{"formula": "4H-silicon carbide", "case": "W interstitial (W_i), 4H polytype, neutral charge state, directionally averaged", "xc": "HSE06 (partly with r²SCAN force constants) + T-matrix and Boltzmann transport", "remark": "the same calculation in r2SCAN missed its lab check; rough, as it's largely extrapolated to long waves; from a small supercell, whose images affect the defect strongly", "κ_lat(300 K) at a defect concentration of 1×10²¹ cm⁻³ [W/m·K]": 31.3}